Computed values

Calculations on Se$_{O}$ in α-aluminum oxide [R$\bar{3}$c] with r2SCAN with HSE06 band edges (remark: such peaks were too low in GaN) yield a peak emission energy E$_{em}$ for electron capture at charge +1 (if radiative) of 4.42 eV.

With r2SCAN with HSE06 band edges + a polaron self-interaction correction, we obtain for Ti$_{Ga}$ in wurtzite gallium(III) nitride (remark: such peaks were too low in GaN; this method missed its lab check on levels) a PL peak position for radiative hole capture by the 0 charge state of 2.37 eV.

With r2SCAN with HSE06 band edges, we obtain for Fe$_{i}$ in cubic zinc(II) selenide (remark: a lower state may be missing; such peaks were too low in GaN) a peak emission energy E$_{em}$ for electron capture at charge +2 (if radiative) of 1.02 eV.

With r2SCAN with HSE06 band edges, we obtain for a C substitutional on Dy in cubic Dy2O3 (24d site, 6-fold O coordination, mean distance 2.28 Å) (remark: a charge may not be stable; such peaks were too low in GaN; this method missed its lab check on levels) a PL peak position for radiative hole capture by the -2 charge state of 3.72 eV.

With r2SCAN with HSE06 band edges + a polaron self-interaction correction, we obtain for Sn$_{Nb}$ in rhombohedral LN [R3c] (remark: such peaks were too low in GaN; this method missed its lab check on levels) a peak emission energy E$_{em}$ for electron capture at charge 0 (if radiative) of 2.52 eV.

Calculations on As on F's site in α-AlF3 [R-3c] with r2SCAN with HSE06 band edges (remark: such peaks were too low in GaN) yield a PL peak position for radiative hole capture by the 0 charge state of 3.97 eV.

With r2SCAN+rVV10 with HSE06 band edges, we obtain for Co$_{Zn}$ in zinc telluride [F$\bar{4}$3m] (remark: such peaks were too low in GaN; this method missed its lab check on levels) a PL peak position for radiative hole capture by the -1 charge state of 1.26 eV.

Calculations on Be$_{Al}$ in ordered Sc$_{0.125}$Al$_{0.875}$N [Cm] (chemically ordered alloy, 2a site, 4 N neighbors, mean bond length 1.91 Å) with r2SCAN with HSE06 band edges + a polaron self-interaction correction (remark: such peaks were too low in GaN; this method missed its lab check on levels) yield a peak emission energy E$_{em}$ for electron capture at charge 0 (if radiative) of 2.97 eV.

With r2SCAN with HSE06 band edges, we obtain for Re$_{C}$ in 3C-silicon carbide [F$\bar{4}$3m] (remark: such peaks were too low in GaN) a peak emission energy E$_{em}$ for electron capture at charge +2 (if radiative) of 1.08 eV.

With r2SCAN+rVV10 with HSE06 band edges, we obtain for In$_{Mo}$ in 2H-molybdenum ditelluride [P6$_{3}$/mmc] (remark: a charge may not be stable; such peaks were too low in GaN; this method missed its lab check on levels) a peak emission energy E$_{em}$ for electron capture at charge 0 (if radiative) of 0.54 eV.

With r2SCAN with HSE06 band edges + a polaron self-interaction correction, we obtain for Rh$_{Al}$ in zincblende aluminum arsenide (remark: such peaks were too low in GaN) a peak emission energy E$_{em}$ for electron capture at charge +1 (if radiative) of 1.09 eV.

With r2SCAN+rVV10 with HSE06 band edges, we obtain for C$_{i}$ in tellurobismuthite (bismuth(III) telluride) (remark: a lower state may be missing; such peaks were too low in GaN; this method missed its lab check on levels) a peak emission energy E$_{em}$ for electron capture at charge -1 (if radiative) of 0.35 eV.

Calculations on B$_{N}$ in beta-silicon nitride (substitutional on Wyckoff letter c (multiplicity 2), silicon coordination number 3, mean neighbour distance 1.73 Å) with r2SCAN with HSE06 band edges (remark: such peaks were too low in GaN) yield a PL peak position for radiative hole capture by the -1 charge state of 2.63 eV.

With r2SCAN+rVV10 with HSE06 band edges, we obtain for As on Cd's site in wurtzite CdS [P63mc] (remark: such peaks were too low in GaN) a PL peak position for radiative hole capture by the 0 charge state of 0.95 eV.

With r2SCAN with HSE06 band edges, we obtain for Ru$_{Ti}$ in rutile (titania) (remark: such peaks were too low in GaN) a PL peak position for radiative hole capture by the 0 charge state of 0.93 eV.

Calculations on Ba on Zr's site in ZrO2 [Pca21] with r2SCAN with HSE06 band edges + a polaron self-interaction correction (remark: such peaks were too low in GaN) yield a peak emission energy E$_{em}$ for electron capture at charge -1 (if radiative) of 2.80 eV.